Computed values

At the DFT (PBEsol) level, Cu2CdWO4 in I4mm shows an a of 5.541 angstrom, a length of lattice vector c of 8.281 angstrom, a mass density of 6.365 g/cm^3, an average nearest-neighbor distance of 1.995 angstrom, a shortest W–neighbor distance in the first coordination shell of 1.891 angstrom and a longest center-to-vertex distance in the W coordination polyhedron of 1.891 angstrom.

According to vdW-DF-C09, zirconium cobalt hydride in Cmcm (ferromagnetic) has a total magnetic moment per atom of 0.00 Bohr magnetons per atom.

According to DFT (PBE), TeMoO6 in P4/mmm has a mass density of 4.768 g/cm^3, an average nearest-neighbor distance of 1.905 angstrom, an a of 3.819 angstrom, a length of lattice vector c of 7.633 angstrom and a ⟨dNN⟩ (Te site, 6-fold coordination) of 1.913 angstrom.

According to DFT (LDA), a 2D slab of vanadium disulfide (uniaxially strained by +1.5% along a shortest lattice vector, transverse dimensions unchanged) has an E_vac − EF of 6.26 eV.

According to DFT (PBE), Zr2SnHfO8 in I-42m (at the lattice parameters of Zr2SnGeO8) has a calculated smallest valence-to-conduction band gap at the same k-point of 3.851 eV.

At the PET-OMat-S (machine-learned potential) level, InGa2Sb3 in P3m1 shows a volume of 32.2 Å^3/atom.

At the SevenNet-0 (machine-learned potential) level, Li2InFeO4 in I-4m2 (shear strain of +1.2% between the [100] and [001] directions) shows a total energy per atom referenced to zero strain of 0.306 meV/atom and a τ of 0.785 GPa.

At the hybrid DFT (HSE06) level, WCrS2Se2 in P3m1 ((0001) plane strained biaxially by -2%) shows a calculated band-gap energy of 0.85 eV.

At the SCAN level, NiCo2B in Pnma shows a total magnetic moment per atom of 0.77 Bohr magnetons per atom.

At the PET-OMat-S (machine-learned potential) level, rock-salt SrTe in Fm-3m (remark: without LO-TO splitting) shows a highest phonon wavenumber at q = 0 (without LO–TO splitting) of 110 1/cm.

At the PET-OMAD-S (machine-learned potential) level, Te2Se7 in P1 (0.5 GPa) shows a volume of 25.1 Å^3/atom.

According to DFT (PBE), TaNb3C4 in Pmm2 has an electronic DOS in a window of about ±0.2 eV centered on the Fermi energy of 0.455 states/eV per atom.